DFT results

Formula & Symmetry & Case & Method & Remark & Result \\
\hline
adsorbed AlCl₃ on bare Ir(111) & - & adsorbed as the whole molecule, 0.98 per square nanometre & RPA@PBEsol//r2SCAN+rVV10 & not checked against measurements; counts from the monomer, though the vapour can be largely dimers & adsorption energy (negative if bound) -1.74 eV \\
ZnS & F-43m & intrinsic stacking fault on (111), with 10×10²⁰ free electrons per cm³ & PBEsol on r2SCAN geometries & not checked against measurements & fault energy per unit area 20.8 mJ/m² \\
Al(CH₃)₂Cl(ads) → Al(CH₃)₂(ads) + Cl(ads) on θ-CuAl₂(001) (Al termination, Cu precoverage 21.9 nm⁻²) & - & 1.46 nm² surface supercell & r2SCAN+rVV10//rev-vdW-DF2 & the same calculation in rev-vdW-DF2 missed its lab check on clean surfaces' barriers; the layer has a lower arrangement that the search missed; the barrier may be too high, as the path starts above the reactants' lowest state; the surface itself rearranges; counts from the reactant's rearranged layer; the top may be too high, as its layer is in a higher form than the reactant's; the layer is metastable & transition-state energy referenced to the vapor-phase reactant -1.95 eV; ΔETS relative to the clean surface (gas-phase reference for both) -1.02 eV \\
wurtzite-phase AlN in which phosphorus occupies 8.33% of the anion positions & - & σ = 0, Al₄₈P₄N₄₄ supercell & DFT-PBEsol & - & open-circuit LA velocity along c, vL^D 10.62 km s⁻¹ \\
CH₃NCC(CH₂)O* → CH₃NC* + CH₂CO* on Ni-terminated δ-Ni₂Si(100) (lattice parameters b < a < c) & - & - & r2SCAN+rVV10//rev-vdW-DF2 & the same calculation in rev-vdW-DF2 missed its lab check & activation energy from the adsorbed reactant 1.15 eV \\
wurtzite ZnO with La on 4.17% of the cation sites and compensating vacancies on 2.08% of the cation sites & - & stress-free, one quasi-random Zn45La2O48 cell, single domain & DFT-PBEsol & not checked against measurements & C11 178 GPa; C12 108 GPa; C13 96 GPa; C33 193 GPa; C44 33 GPa \\
third transition state in the aqueous cleavage of the Si-Si bond of Si(SiH3)F2-SiH3 (a cluster model of silicon) by HF with acetic acid & - & 3 further explicit waters, etchant at 1 mol/L, its parts already together, associative path; at this point: 2 H transfers & ωB97M-V/SMD//B3LYP-D4 & - & q_IAO(central Si) 1.67 e; IAO partial charge of the leaving silicon atom -0.19 e \\
an isolated pair of neutral Xe and Os atoms & - & lowest electronic state found, the interaction energy over the bare nuclei's repulsion & scalar-relativistic r2SCAN & not checked against measurements; lacks spin-orbit coupling, which matters here & screening function of the repulsive pair potential at 1.2 Å 0.00284; screening function of the repulsive pair potential at 1.3 Å 0.00202; screening function of the repulsive pair potential at 1.4 Å 0.00143; screening function of the repulsive pair potential at 1.5 Å 0.00101; screening function of the repulsive pair potential at 1.6 Å 0.000712; screening function of the repulsive pair potential at 1.8 Å 0.000346 \\
clean Cu(111) surface & - & reaction [CH3S]* + Ru(EtCp)2 → EtCp* + [CH3S]Ru(EtCp)* (Ru(EtCp)2 = bis(ethylcyclopentadienyl)ruthenium) at a full inhibitor layer of methanethiol (bound by MeSH → CH3S* + ½ H2; 6.1 per nm²), 1.48 nm² surface unit cell & optB88-vdW//r2SCAN+rVV10 & not checked against measurements; a lower path may exist; from a constrained structure, not a true saddle & ETS relative to the separated reactants 1.04 eV; activation barrier relative to the adsorbed state 2.01 eV \\
H₃O⁺-assisted cleavage of the Ge–O bond by HF in water for the GeCl₂(OH)-OGeH₃ cluster model of GeO₂ & - & associative mechanism, 3 additional explicit waters, preformed etchant complex at 1 mol/L & ωB97M-V/SMD//B3LYP-D4 & this method missed its lab check & electronic energy of the pre-reaction complex with respect to the separated reactants -41.7 kJ/mol; electronic energy ΔE of transition state 1 (hydrogen transfer and Ge–F bond formation) referenced to the free reactants -32.0 kJ/mol; first-intermediate (adduct) electronic energy relative to the free reactants -57.1 kJ/mol; second-step (H transfer) transition-state electronic energy relative to the reactants at infinite separation -47.0 kJ/mol; electronic energy of the second reaction intermediate (adduct) measured from the reactants at infinite separation -60.5 kJ/mol; ΔEel(separated reactants → product complex) -58.1 kJ/mol \\
gas-phase dissociative ionization e⁻ + GeMe4 → GeMe3 + CH3⁺ + 2 e⁻ & - & - & ωB97M-V//ωB97X-D3(BJ) & not checked against measurements & thermochemical threshold at 0 K 13.18 eV \\
the gas-phase dissociative electron attachment e⁻ + Pd(OH)2 → Pd(OH) + OH⁻ & - & - & B2GP-PLYP-D3(BJ)//ωB97X-D3(BJ) & not checked against measurements & thermochemical threshold at 0 K 0.69 eV \\
NH₂/NH-terminated β-Si₃N₄(0001) (6.0 NH₂ nm⁻², 6.0 NH nm⁻²) & - & band of the bend of NH bonded to two Si (the highest in wavenumber of 4 such; one mode per cell) at the reacting site after the step N-HfCl3* + NH3 → N-HfCl2(NH2)* + HCl (earlier: HfCl4 binds at N-H and loses Cl as HCl), 1.5 nm² supercell & r2SCAN+rVV10 & such values missed their lab check in r2SCAN+rVV10; the product may have lower forms & harmonic normal-mode frequency 1282 cm⁻¹; harmonic wavenumber with deuterium substituted for hydrogen 1025 cm⁻¹ \\
antipolar orthorhombic (Pbca) ZrO2 with Lu on 12.5% of the cation sites and Ta on 12.5% of the cation sites & - & stress-free, one quasi-random Zr24Lu4Ta4O64 cell & r2SCAN+rVV10 & not checked against measurements & relative energy with respect to the ferroelectric Pca2_1 phase -14.5 meV per formula unit \\
Hacac adsorbed on Al/Co-terminated CoAl(110) & - & Hacac: acetylacetone (enol) & RPBE//rev-vdW-DF2 & the same calculation in rev-vdW-DF2 missed its lab check & adsorption energy E_ads (negative = bound) 0.30 eV; E_form (ref. CH₄(g), H₂O(g), H₂(g)) 6.42 eV \\
the gas-phase dissociative electron attachment e⁻ + CF3SF5 → SF4CF3⁻ + F & - & parent molecule: trifluoromethylsulfur pentafluoride & PBE0-D3(BJ)//ωB97X-D3(BJ) & not checked against measurements & thermochemical threshold at 0 K 0.13 eV \\
α-cristobalite SiO2(101) with 4.9 single silanols per nm² & - & gain peak (mostly the bend of OH bonded to Mo) in the infrared difference spectrum (after less before, reacting groups only, field normal to the surface, 20 cm-1 line width) of the step O-MoCl4* + H2O → O-MoCl3(OH)* + HCl (earlier: MoCl5 binds at O-H and loses Cl as HCl), 1.6 nm² cell & r2SCAN+rVV10 & such values missed their lab check in r2SCAN+rVV10; the product may have lower forms & harmonic normal-mode frequency 1178 cm⁻¹ \\
intermediate in the aqueous cleavage of the Si-O bond of Si(CH(CH3)2)(OH)2-OSiH3 (a cluster model of a low-k film or a silane's monolayer) by F⁻ & - & 3 further explicit waters, etchant at 1 mol/L, associative path; at this point: adduct & ωB97M-V/SMD//B3LYP-D4 & - & Wiberg bond index of the Si–O bond to the leaving group 0.55; q_IAO(central Si) 1.78 e; IAO partial charge of the leaving oxygen atom -1.04 e; new-bond Si–F Wiberg index 0.41 \\
ScPdSi & Pnma & geometry optimized at the r²SCAN level, axis convention b < a < c & PBEsol + Boltzmann transport with a constant mean free path & the same calculation in r2SCAN missed its lab check; so anisotropic that a polycrystal's value can lie far from the mean & low-field ordinary Hall constant at 295 K for a field applied along the a direction (positive if hole-like) 2.95 ×10⁻¹⁰ m³/C; ordinary RH (B ∥ b, B → 0, 295 K) -0.352 ×10⁻¹⁰ m³/C; ordinary part of the weak-field Hall coefficient at 295 K for H//c (RH < 0 if electron-like) 3.13 ×10⁻¹⁰ m³/C; low-field ordinary Hall constant at 295 K, averaged over field directions (positive if hole-like) 1.91 ×10⁻¹⁰ m³/C \\
decomposition of chemisorbed HI into hydrogen and iodine adatoms on Mo(110) pre-covered with 6.2 iodine atoms per nm² & - & 1.12 nm² surface supercell & optB88-vdW//rev-vdW-DF2 & the same calculation in rev-vdW-DF2 missed its lab check on clean surfaces' barriers; any barrier to entering the layer is left out & transition-state energy referenced to the vapor-phase reactant -0.17 eV \\
Zr₂Al₂O₇ (amorphous) & - & reaction Zr-O + HF → Zr-F + H-O of one molecule with one Zr-O bond, a single bond of length 2.12 Å selected for low TS energy, target Zr bound to 6 O, departing O bound to 2 Al plus 1 Zr at 108° and 130° from the bond & r2SCAN+rVV10 & this method missed its lab check on reaction energies; a learned potential made the glass; other bonds change too; the search is unsure in glasses with a metal; the molecule falls apart with no barrier; the attacked bond doesn't fully break & ΔG of reaction at 25 °C, 1 bar per gas -0.49 eV; ΔG of reaction at 400 °C, 1 bar per gas 0.11 eV; ΔG of reaction at 900 °C, 1 bar per gas 0.89 eV \\
reaction Si2H6* → SiH3SiH2* + H* on Si-terminated CoSi2(111) precovered with 5.4 SiCl per nm² & - & 1.12 nm² surface supercell & rev-vdW-DF2 & not checked against measurements & reaction energy for separately adsorbed reactants and products -0.65 eV \\
monoclinic HfO2 & P21/c & Se on O's site, in its lowest form at each charge & DD-r2SCAN & not checked against measurements & transition level ε(−/0) measured from the VBM 6.07 eV; pressure coefficient of the (0/-1) charge transition level with respect to the valence band edge 26 meV/GPa; pressure coefficient of the (0/-1) transition level relative to the conduction band, as depth below the CBM -18 meV/GPa \\
gas-phase protolysis Rh(MeCp)(chd) + HCl → Rh(chd)Cl + MeCpH & - & MeCpH: 1-methylcyclopentadiene, chd: 1,3-cyclohexadiene & PBE0-D3(BJ)//ωB97X-D3(BJ) & the same calculation in ωB97M-V missed its lab check on transition metals' reaction enthalpies & ΔrH(298 K) 85.8 kJ/mol \\